We ran r²SCAN with half a core hole on an O atom (neighbours In at 2.04 Å (which has 4 O), In at 2.13 Å (5 O), In at 2.16 Å (6 O)) in low-density amorphous InGaZnO4 (5.53 g/cm³) (defect-free, quenched sample 7, 1 eV broadening, energy scale calibrated to ZnO's measured peak) (remark: such values missed their lab check; a learned potential made the glass) and found that its O K-edge XANES onset energy at σ = 0.25 Mb is 530.55 eV, its normalized first moment of the O K-edge XAS spectrum over 528–548 eV is 538.34 eV, its position of the 1st of 6 absorption peaks at the O K edge is 531.9 eV, its O K-edge absorption peak energy (2nd of 6 peaks) is 534.1 eV, its energy of the 3rd of 6 peaks in the O K-edge XAS spectrum is 536.8 eV and its O K-edge XAS peak position (4th of 6 peaks) is 539.1 eV.

When an O atom (neighbours Ga at 1.84 Å (which has 4 O), Ga at 1.92 Å (5 O), Ga at 1.98 Å (6 O)) in In-Ga-O in the amorphous phase (In:Ga at. ratio 1:2) (defect-free, quenched sample 4, 1 eV broadening, energy scale calibrated to ZnO's measured peak) is calculated with LAK with a full core hole on r²SCAN geometries (remark: such values missed their lab check; a learned potential made the glass), the O K-edge XANES onset energy at σ = 0.25 Mb is 532.77 eV, the normalized first moment of the O K-edge XAS spectrum over 528–548 eV is 538.87 eV, the position of the 1st of 3 absorption peaks at the O K edge is 534.6 eV, the O K-edge absorption peak energy (2nd of 3 peaks) is 539.8 eV and the energy of the 3rd of 3 peaks in the O K-edge XAS spectrum is 544.1 eV.

We ran r²SCAN with a full core hole on an O atom (neighbours Zn at 1.93 Å (which has 4 O), Zn at 1.98 Å (4 O), Zn at 1.99 Å (4 O), Zn at 2.00 Å (4 O)) in amorphous In-Ga-Zn oxide (In:Ga:Zn = 1:3:2) (defect-free, quenched sample 7, 1 eV broadening, energy scale calibrated to ZnO's measured peak) (remark: such values missed their lab check; a learned potential made the glass) and found that its O K-edge XANES onset energy at σ = 0.25 Mb is 532.23 eV, its normalized first moment of the O K-edge XAS spectrum over 528–548 eV is 538.60 eV, its position of the 1st of 3 absorption peaks at the O K edge is 534.4 eV, its O K-edge absorption peak energy (2nd of 3 peaks) is 537.9 eV and its energy of the 3rd of 3 peaks in the O K-edge XAS spectrum is 542.9 eV.

We ran r²SCAN with half a core hole on an O atom (neighbours Zn at 1.95 Å (which has 4 O), Ga at 2.02 Å (4 O), Zn at 2.05 Å (4 O), Zn at 2.12 Å (4 O); 3.97 Å from the defect) at an O vacancy (charge +2; the missing O was bonded to 3 Ga; nearest metals Ga at 2.5 Å, Ga at 3.3 Å, Zn at 3.3 Å, Zn at 3.4 Å and Ga at 3.5 Å) in Ga-Zn-O in the amorphous phase (Ga:Zn at. ratio 2:1) (1 eV broadening, energy scale calibrated to ZnO's measured peak) (remark: such values missed their lab check; a learned potential made the glass; includes a lasting rearrangement of the glass) and found that its O K-edge XANES onset energy at σ = 0.25 Mb is 532.37 eV, its normalized first moment of the O K-edge XAS spectrum over 528–548 eV is 538.71 eV, its position of the 1st of 2 absorption peaks at the O K edge is 534.7 eV and its O K-edge absorption peak energy (2nd of 2 peaks) is 539.7 eV.

When an O atom (neighbours Ga at 1.80 Å (which has 4 O), In at 2.09 Å (5 O), In at 2.15 Å (5 O); 3.24 Å from the defect) at an O vacancy (charge +2; the missing O was bonded to 2 Ga and 1 Zn; nearest metals Ga at 1.7 Å, Ga at 2.3 Å, Zn at 2.5 Å, Ga at 3.4 Å and Zn at 3.7 Å) in amorphous In-Ga-Zn oxide (In:Ga:Zn = 2:3:1) (1 eV broadening, energy scale calibrated to ZnO's measured peak) is calculated with r²SCAN with half a core hole (remark: such values missed their lab check; a learned potential made the glass; includes a lasting rearrangement of the glass), the O K-edge XANES onset energy at σ = 0.25 Mb is 531.64 eV, the normalized first moment of the O K-edge XAS spectrum over 528–548 eV is 538.72 eV, the position of the 1st of 4 absorption peaks at the O K edge is 533.9 eV, the O K-edge absorption peak energy (2nd of 4 peaks) is 537.0 eV, the energy of the 3rd of 4 peaks in the O K-edge XAS spectrum is 539.8 eV and the O K-edge XAS peak position (4th of 4 peaks) is 542.4 eV.

We ran r²SCAN with half a core hole on an O atom (neighbours Ga at 1.83 Å (which has 5 O), Ga at 1.99 Å (6 O), In at 2.14 Å (5 O), In at 2.36 Å (5 O); 2.85 Å from the defect) at an O vacancy (charge 0; the missing O was bonded to 4 In; nearest metals In at 1.7 Å, In at 2.3 Å, In at 2.6 Å, In at 2.7 Å and Ga at 2.9 Å) in In-Ga-O in the amorphous phase (In:Ga at. ratio 3:1) (1 eV broadening, energy scale calibrated to ZnO's measured peak) (remark: such values missed their lab check; a learned potential made the glass; it may ionize in a larger cell) and found that its O K-edge XANES onset energy at σ = 0.25 Mb is 531.93 eV, its normalized first moment of the O K-edge XAS spectrum over 528–548 eV is 539.00 eV, its position of the 1st of 3 absorption peaks at the O K edge is 535.0 eV, its O K-edge absorption peak energy (2nd of 3 peaks) is 537.5 eV and its energy of the 3rd of 3 peaks in the O K-edge XAS spectrum is 541.5 eV.